AuLaNaSb (F-43m)
functional: MGGAC
hole mass (harmonic mean over directions): 0.376 m_e

CdCu2SiS3Se (Cm)
functional: AK13
hole mass (harmonic mean over directions): 0.797 m_e

ZrGeO4 (Cmmm)
functional: GGA-PBEsol
hole mass (harmonic mean over directions): 1.696 m_e
shear modulus (Hill average): 107.3 GPa
Young's modulus (Hill average): 276.6 GPa
Poisson's ratio (Hill average): 0.288
longitudinal speed of sound in a polycrystal: 7.982 km/s

CsK3Te2 (P-4m2)
functional: TASK
hole mass (harmonic mean over directions): 2.578 m_e

MgHg2Te3 (P3m1)
functional: r²SCAN
remark: doubtful: the gap is so narrow that the bands may be inverted
hole mass (harmonic mean over directions): 0.068 m_e

BiLaNa2Se4 (P2/m)
functional: LDA (VWN)
hole mass (harmonic mean over directions): 0.480 m_e

ordered GaP0.8As0.2 (R3m)
functional: r²SCAN+SOC
hole mass (harmonic mean over directions): 0.231 m_e

ScAl2N3 (I-4m2)
functional: r²SCAN
remark: doubtful
hole mass (harmonic mean over directions): 1.770 m_e